DFT (LDA) run on SrZn2Ge2 (I4/mmm), at 1.5 GPa finished: density of states within about 0.2 eV of the Fermi level = 0.229 states/eV per atom
DFT-PBE run on CuSnF6 (R-3) finished: density of states within about 0.2 eV of the Fermi level = 0.493 states/eV per atom, spin polarisation near the Fermi level = -100 %, largest spin moment on one atom = 0.775 μB